fcc Ti by DFT-r2SCAN → log moment slope with log volume 26.4, hydrostatic bulk modulus 79.9 GPa; vs lab value: Ti (hexagonal, P63/mmc): bulk modulus = 105 GPa
tetragonal SrCrO3 (P4/mmm) by r²SCAN+U → log moment slope with log volume 0.84, hydrostatic bulk modulus 188 GPa; vs lab value: SrCrO3 (perovskite, Pm-3m): bulk modulus = 178 GPa (298 K, high-pressure x-ray diffraction)
ordered Ba0.6Sr0.4 (P21/m) by DFT-r2SCAN → log moment slope with log volume 0.02, hydrostatic bulk modulus 9.0 GPa
CaCu6O8 (Fm-3m) by DFT-r2SCAN → log moment slope with log volume 0.52, hydrostatic bulk modulus 140 GPa
Nb2MoB6 (P6/mmm) by DFT-r2SCAN → log moment slope with log volume 4.04, hydrostatic bulk modulus 296 GPa
W6Fe7 μ phase by DFT-r2SCAN → log moment slope with log volume 2.15, hydrostatic bulk modulus 221 GPa
YSc12Al3 (P4/mmm) by DFT-r2SCAN → log moment slope with log volume 1.23, hydrostatic bulk modulus 59.9 GPa
NiPt3Cu2 (P4/mmm) by DFT-r2SCAN → log moment slope with log volume 0.42, hydrostatic bulk modulus 219 GPa
LaFeC2 (P41) by DFT-r2SCAN → log moment slope with log volume 1.38, hydrostatic bulk modulus 136 GPa
Fe6CoAl (P4/mmm) by DFT-r2SCAN → log moment slope with log volume 0.57, hydrostatic bulk modulus 168 GPa
FeNi6Pt5 (Immm) by DFT-r2SCAN → log moment slope with log volume 0.76, hydrostatic bulk modulus 227 GPa
Y6GaSb2 (P-62m) by r²SCAN+rVV10 → log moment slope with log volume 0.53, hydrostatic bulk modulus 64.2 GPa
CoNi6Rh2 (C2/m) by DFT-r2SCAN → log moment slope with log volume 1.13, hydrostatic bulk modulus 222 GPa
TiMnIr2 (P4/mmm) by DFT-r2SCAN → log moment slope with log volume 0.71, hydrostatic bulk modulus 233 GPa
BaCoP (Cmce) by DFT-r2SCAN → log moment slope with log volume 1.49, hydrostatic bulk modulus 63.8 GPa
Zr4NiRu3 (Pmmm) by DFT-r2SCAN → log moment slope with log volume 1.68, hydrostatic bulk modulus 176 GPa
Sr6Co2RuO12 (C2/m) by r²SCAN+U → log moment slope with log volume 0.64, hydrostatic bulk modulus 120 GPa
AgScCr2O7 (C2) by r²SCAN+U → log moment slope with log volume -0.19, hydrostatic bulk modulus 95.4 GPa
Er2Fe3Si5 (P4/mnc) by DFT-r2SCAN (remark: 4f moments left out) → log moment slope with log volume 8.94, hydrostatic bulk modulus 139 GPa
FeCr2Ti3(PO4)6 (P1) by r²SCAN+U → log moment slope with log volume 0.07, hydrostatic bulk modulus 120 GPa
Ni3IrPt4 (I4/mmm) by DFT-r2SCAN → log moment slope with log volume 1.58, hydrostatic bulk modulus 252 GPa
MnFe3 (P63/mmc) by DFT-r2SCAN → log moment slope with log volume 0.80, hydrostatic bulk modulus 140 GPa
Mn2C (P-31m) by DFT-r2SCAN → log moment slope with log volume 1.10, hydrostatic bulk modulus 167 GPa
CeRu2Ge2 (I4/mmm) by DFT-r2SCAN → log moment slope with log volume 0.90, hydrostatic bulk modulus 127 GPa
GdZnGa (P63/mmc) by DFT-r2SCAN → log moment slope with log volume -0.04, hydrostatic bulk modulus 72.9 GPa
HfCuAu (P4/mmm) by DFT-r2SCAN → log moment slope with log volume 0.08, hydrostatic bulk modulus 157 GPa
Fe3Cu (Cmmm) by DFT-r2SCAN → log moment slope with log volume 0.49, hydrostatic bulk modulus 169 GPa
Ba2Ca6Ir (Fm-3m) by DFT-r2SCAN → log moment slope with log volume -0.42, hydrostatic bulk modulus 14.0 GPa
MgTiCo2 (P4/mmm) by DFT-r2SCAN → log moment slope with log volume 1.98, hydrostatic bulk modulus 105 GPa
Cr2Pd9Ag (P4/mmm) by DFT-r2SCAN → log moment slope with log volume 0.58, hydrostatic bulk modulus 165 GPa
La2NiRh4As3 (P-4m2) by DFT-r2SCAN → log moment slope with log volume 4.62, hydrostatic bulk modulus 146 GPa
CuPt2F12 (P-1) by r²SCAN+rVV10 → log moment slope with log volume -0.01, hydrostatic bulk modulus 36.8 GPa